DFT results

| compound | symmetry | functional | result |
|---|---|---|---|
| BaLaReN4 | P21/m | r²SCAN | NN Re–N separation 1.79 Å; NN La–N separation 2.48 Å; NN Ba–N separation 2.82 Å |
| Y2ScTe3 | Immm | r²SCAN+rVV10 | real permittivity ε′ at 633 nm -2.0; imaginary part of the dielectric function at 633 nm 2.9 |
| Mg14ZnVO16 | P4/mmm | HSE06 | calculated bandgap 2.9 eV |
| LaCu4Al6 | P-6m2 | r²SCAN | intensity reflection coefficient at 450 nm 61 %; intensity reflection coefficient at 550 nm 66 %; intensity reflection coefficient at 633 nm 67 %; intensity reflection coefficient at 650 nm 67 % |
| CsCuGeF6 | C2 | r²SCAN with spin–orbit coupling | spin splitting ΔE_VB 0.00 meV; conduction-electron spin splitting 0.00 meV |
| Sc2ZnGa9 | P4/mmm | r²SCAN | cell volume per atom 17 A^3/atom |
| Pt7Cu4 | P1 | r²SCAN | formation energy -0.1 eV/atom |
| Li2AgReCl8 | P2/m | HSE06 | calculated bandgap 0.8 eV |
| YSi4B18C | C2/m | r²SCAN | 4d-projected electron count per Y site in the occupied bands 1.8; barycentre of the filled part of the Y 4d band referenced to the valence band edge E_v -4.04 eV; 3p-projected electron count per Si site in the occupied bands 2.6; barycentre of the filled part of the Si 3p band referenced to the valence band edge E_v -3.01 eV; 2p-projected electron count per B site in the occupied bands 2.4; barycentre of the filled part of the B 2p band referenced to the valence band edge E_v -4.78 eV |
| Ho5Tl3 | P63/mcm | r²SCAN | average Bader volume of Ho 21.8 Å^3; average Bader volume of Tl 39.3 Å^3 |
| barium vanadium sulfide (BaVS3) | Pnma | HSE06 | calculated minimum direct energy gap 2.03 eV |
| Ni2B | P-1 | r²SCAN | ρ × λ (worst axis) 15.4 ×10⁻¹⁶ Ω m² |
| CaFeZn2H8 | P-3 | r²SCAN shifted to the HSE06 gap | ordinary refractive index at 589 nm 2.30; refractive index at 589 nm for light polarized along c 2.29 |
| NbMoNi6 | Pmm2 | r²SCAN | average imaginary part of the interband relative permittivity (800–2500 nm) 41 |
| RaLa2Cr2O7 | I4/mmm | r²SCAN+U | formation energy -3.1 eV/atom |
| MgTiRhIn | P4mm | r²SCAN | real permittivity ε′ at 633 nm 6.4; imaginary part of the dielectric function at 633 nm 20 |